Calculated properties

Task: estimate the r2SCAN+rVV10 result for the VSiTe3 homobilayer (remark: this method failed a lab check: work of separation).
Answer: work of separation 0.297 J/m²